PBE run on TbFeSi2 [Cmcm] (remark: 4f moments left out) finished: magnetic moment = 0.00 μB per atom
r2SCAN+U run on Mn4FeCr3F20 [P-1] finished: magnetic moment = 0.29 μB per atom
r2SCAN run on Pt2CuAl [I4/mmm] finished: magnetic moment = 0.00 μB per atom
r2SCAN+U run on Na3Fe2O5 [P1] finished: magnetic moment = 0.40 μB per atom
r2SCAN+U run on Cr(SeO4)F [P4/n] finished: magnetic moment = 0.00 μB per atom
r2SCAN run on SrSnSiO5 [C2/c] finished: magnetic moment = 0.00 μB per atom
r2SCAN+rVV10 run on BeAuF4 [I4/mcm] finished: magnetic moment = 0.00 μB per atom
r2SCAN+U run on Tl2CoF4 [C2/m] finished: magnetic moment = 0.00 μB per atom
r2SCAN+rVV10 run on KIrTaO6 [Imm2] finished: magnetic moment = 0.00 μB per atom
r2SCAN+U run on FeGe3O8 [Cmmm] finished: magnetic moment = 0.33 μB per atom
r2SCAN+rVV10 run on ThZrSb [P4/nmm] finished: magnetic moment = 0.00 μB per atom
r2SCANh run on chalcopyrite beryllium silicon nitride finished: magnetic moment = 0.00 μB per atom
r2SCANh run on Cs2NaInH6 [Fm-3m] finished: magnetic moment = 0.00 μB per atom
r2SCAN+U run on Cs2CrI4Br [P4/mmm] (remark: the magnetic order is undecided) finished: magnetic moment = 0.00 μB per atom
r2SCAN run on NaBaYF6 [P-6] finished: magnetic moment = 0.00 μB per atom
PBE run on YTiSeS [P63mc] finished: magnetic moment = 0.00 μB per atom